- NiAg$_{2}$TeO$_{5}$ [P-1], temperature: 300: Boltzmann equation in PET-OMat, on a structure that the potential relaxed and DFT didn't wave-like tunneling fraction of κ$_{L}$ at 300 K from the Boltzmann transport equation with a machine learning potential 3.12 %, relative contribution of four-phonon processes to the scattering of heat-carrying modes at 300 K, from the Boltzmann transport equation with a machine-learned potential 13.7 %, mean free path above which phonons carry half of the heat at 300 K (Boltzmann transport, machine-learned potential) 54.1 nm, phonon thermal conductivity along a at 300 K from the BTE with MLIP force constants 6.19 W/m·K, κ$_{L}$ along b at 300 K (BTE, MLIP) 6.17 W/m·K, c-axis lattice thermal conductivity at 300 K from the Boltzmann transport equation with a machine-learned potential 10.47 W/m·K
- MoW$_{3}$Hg$_{2}$Se$_{6}$S$_{2}$ [P-3m1]: r2SCAN+rVV10 D$_{calc}$ 8.90 g cm⁻³, decomposition energy ΔE$_{d}$ (compound minus competing phases) 16 meV atom⁻¹, atomization energy per atom 4.52 eV per atom
- MoMgCa$_{2}$H$_{6}$ [Fm-3m]: r2SCAN calculated lowest direct bandgap 1.34 eV
- KSbTe$_{2}$ [R-3m]: HSE06 calculated lowest direct bandgap 1.66 eV, calculated E$_{gap}$ with SO coupling 1.03 eV
- HfTeO$_{4}$ [Pca2$_{1}$]: r2SCAN+D4 modulus of rigidity 36 GPa, Young modulus 94 GPa
- (101)-oriented Sn$_{12}$Zn$_{2}$K$_{4}$Ge$_{9}$ surface [P4$_{2}$/mmc]: r2SCAN (remark: may be polar) specific surface energy 0.62 J/m²
- Ga$_{3}$Mg$_{6}$Li [P6$_{3}$mc]: PBEsol D$_{calc}$ 3.00 g cm⁻³, decomposition energy ΔE$_{d}$ (compound minus competing phases) 45 meV atom⁻¹, DOS(E$_{F}$) 0.39 per eV per atom
- LaBr$_{2}$ [I4/mmm]: Meep, on r2SCAN extinction ratio of the wire grid at 193 nm 50.4 dB, wire-grid polarizer transmittance at 193 nm 17 %
- Cu$_{3}$TlS$_{2}$ [P2$_{1}$/c]: strained cells' levels (r2SCAN, without spin-orbit coupling) valence-band deformation potential 1.4 eV
- Ga$_{3}$Co$_{2}$Fe$_{3}$ [Cmmm]: r2SCAN formation energy per atom -0.08 eV per atom
- W6O15N [Pmma]: r2SCAN reflectance difference between polarizations at 555 nm 48 points
- BiTl [P2$_{1}$/m]: r2SCAN electron-phonon resistivity at 300 K 72.6 μΩ·cm